{"compound": "CrAsO4", "space_group": "P-421m", "method": "PBEsol, harmonic", "lowest zone-centre optic phonon wavenumber calculated with PBEsol (negative when imaginary) [cm^-1]": 118, "PBEsol maximum zone-center phonon frequency without the nonanalytic term [cm^-1]": 781, "minimum phonon wavenumber over wave vectors that double the unit cell (DFT-PBEsol, negative when imaginary) [cm^-1]": 116, "largest imaginary phonon frequency from PBEsol (shown as negative, 0 if none) [cm^-1]": 0, "upper edge of the PBEsol phonon spectrum [cm^-1]": 785, "average phonon frequency (PBEsol) [cm^-1]": 420}